Calculations on MnCaCl₆ (No. 5) with LDA+U yield a maximum local spin moment of 3.293 μB.

With DFT-r2SCAN, we obtain for VF$_{2}$Cl$_{2}$ (P2/c) (at a pressure of 6 GPa) a maximum local spin moment of 0.905 μB.

With PBEsol+U, we obtain for Mg2NiO3 (Immm) a maximum local spin moment of 1.748 μB.

Calculations on Mo$_{2}$TiS$_{3}$Se$_{3}$ (R3) (fixed Zr$_{2}$TiS$_{3}$Se$_{3}$ cell) with DFT-r2SCAN yield a maximum local spin moment of 1.616 μB.

With PBEsol+SOC, we obtain for GdOF (R-3m) a maximum local spin moment of 6.743 μB and a maximum absolute site-resolved orbital moment m$_{orb}$ of 0.014 μB.

With DFT-r2SCAN, we obtain for VMoF$_{6}$ (R-3) (+2.25% [11-20] uniaxial strain, lateral dimensions fixed) a maximum local spin moment of 1.920 μB, an energy difference ΔE with respect to the unstrained lattice of 1.218 meV atom⁻¹ and an applied uniaxial stress (σ > 0 for tension) of 1.304 GPa.

Calculations on MnTiF$_{6}$ (P-1) with HISS yield a maximum local spin moment of 4.493 μB.

Calculations on Cd$_{4}$MnSe$_{2}$Te$_{3}$ (Imm2) with HISS (remark: not the ground state) yield a maximum local spin moment of 4.702 μB.

With rSCAN, we obtain for LiFeF$_{4}$ (Cmmm) a maximum local spin moment of 4.224 μB.

Calculations on Cs$_{2}$KMoBr$_{6}$ (Fm-3m) with BEEF-vdW yield a maximum local spin moment of 2.518 μB.

With r²SCAN+SOC, we obtain for CoSnF$_{6}$ (R-3) a maximum local spin moment of 2.778 μB and a maximum absolute site-resolved orbital moment m$_{orb}$ of 0.090 μB.

With DFT-HSE06, we obtain for V$_{2}$S$_{5}$ (C2/c) a maximum local spin moment of 2.103 μB.

Calculations on MoBr$_{3}$ (R-3c) with DFT-r2SCAN (remark: not the ground state; doubtful: two programs disagree under PBEsol) yield a maximum local spin moment of 2.443 μB.

Calculations on Ba2RuAlO6 (Fm-3m) with DFT-HSE06 (remark: not the ground state) yield a maximum local spin moment of 1.771 μB.

Calculations on Cd$_{2}$MnS$_{3}$ (P6$_{3}$mc) ((11-20)-plane biaxial strain: +3%) with WC (remark: not the ground state) yield a maximum local spin moment of 4.565 μB.

With PBE0, we obtain for YCrF$_{6}$ (R-3) ((0001)-plane biaxial strain: -1.5%) a maximum local spin moment of 2.576 μB, an energy difference ΔE with respect to the unstrained lattice of 0.839 meV atom⁻¹ and an average in-plane stress (tensile positive) of -0.376 GPa.